[PBE] sodium lithium niobium oxide (NaLiNb2O6) [R3, rhombohedral]: lattice constant a = 5.393 Å, lattice constant c = 14.00 Å, density = 4.402 g/cm³, mean distance to the nearest neighbour = 1.960 Å